Simulation summary

Calculations on the Mg-Ti pair (Mg_Hf–Ti_Hf) in monoclinic hafnia (N↑ − N↓ equivalent to 1 μB at q = -1 and 0 μB at q = -2) with r²SCAN (remark: one charge is never the lowest (negative U); the host also self-traps holes; such energies were too low in their lab check) yield a vertical valence-band-to-defect transition energy, initial charge -1 of 1.43 eV.